cubic LuTl3 (Pm-3m) by DFT (r2SCAN) => ε′(633 nm) -22, imaginary part of the relative permittivity at 633 nm 15